Computed values

Task: estimate the GGA-PBEsol result for KCNSe (Pbcm).
Answer: atomic volume 22 Å³/atom

Task: estimate the r²SCAN result for a (110)-oriented slab of EuIn4 intermetallic (approximately 9 Å thick).
Answer: magnetization M 1.5 μB/atom

Task: estimate the r²SCAN result for Li2ClBr (P-4m2).
Answer: calculated largest energy gap near the Fermi level 5.938 eV and calculated E_LUMO − E_HOMO 5.938 eV

Q: What does HISS+SOC give for BaCaHgBi2 intermetallic (Cmc2_1)?
A: The calculated band-gap energy is 0.0 eV.

Task: estimate the TM result for the niobium vanadium sulfide Nb2VS6 (P-31m).
Answer: calculated band-gap energy 0.0 eV

Task: estimate the LDA result for the (001) surface plane of ReAl12 intermetallic (Im-3) (t_film = 11.2 Å) (remark: doubtful: it includes the strain energy of another functional's geometry).
Answer: surface energy per unit area 1.4 J/m^2

Q: What does HISS give for a neutral Sb-on-In antisite (site 1 of 2) in Pd12In3Sb (P4/mmm) (32-atom cell)?
A: The DOS near E_F (about ±0.4 eV) is 0.271 states/eV per atom.

Q: What does rMS-RPBEl give for neutral Ti_i in magnesium titanium hydride Mg7TiH16 (Fm-3m) (calculated in a cell of 24 atoms) (remark: doubtful)?
A: The spin polarisation near the Fermi level is 21.32 %.

Q: What does SevenNet-l3i5 (machine-learned potential) give for Co8CuIrAl10 intermetallic (P2/m)?
A: The bulk modulus B_0 is 183 GPa.

Task: estimate the GGA-PBEsol result for NaBaScSi2O7 (P2_1/m).
Answer: formation energy from the elements -3.0 eV/atom

Task: estimate the HSE result for Co_Sn in A15 Nb3Sn (Pm-3n) (substitution level 1/8).
Answer: substitutional energy 2.4 eV

Q: What does HSE give for a 2D form of Mo3S2Se4?
A: The calculated largest energy gap near the Fermi level is 2.057 eV and the calculated E_LUMO − E_HOMO is 2.057 eV.

Task: estimate the r²SCAN result for the (0001) surface plane of Mo2Ru5 intermetallic (R-3m) (t_film = 15.5 Å).
Answer: nearest-neighbor distance averaged over all atoms 2.632 Å, z_max − z_min of the slab's atomic positions 13.14 Å and smallest interatomic separation 2.610 Å

Task: estimate the HISS result for Cu_Ag (site 3 of 3) in ZrAg5 intermetallic (P4/mmm) (substitution level 1/20).
Answer: DOS near E_F (about ±0.4 eV) 0.441 states/eV per atom

Task: estimate the r²SCAN result for the gold indium antimonide Au4In2Sb (R-3m) (remark: doubtful: it relaxed to a cell whose proportions differ from the given one's by over 8%).
Answer: bulk modulus B_0 57 GPa

Task: estimate the HSE12 result for Cd3Al2GaAs3Se3 (Cm).
Answer: atomic volume 25 Å³/atom